1. amorphous InGaZnO4, O atom (bonded to 1 In, 1 Ga and 1 Zn at 1.79 to 2.07 Å), defect-free, quenched sample 1: HSE06 on r2SCAN geometries (remark: such values missed their lab check; a learned potential made the glass) nuclear quadrupole coupling constant C_Q of ¹⁷O 5.49 MHz